Simulation summary

SnIn4C2Se [P-6m2]
functional: DFT (PBEsol)
ΔHf: 0.55 eV per atom

NiPt2Cu3 [Pmmm]
functional: HSE06 hybrid DFT
remark: doubtful
ΔHf: -0.20 eV per atom

TlHoSe2 [R-3m]
functional: r2SCAN meta-GGA
ΔHf: -1.66 eV per atom

Ge6Se5Te [C2/m]
functional: DFT (PBEsol)
ΔHf: -0.22 eV per atom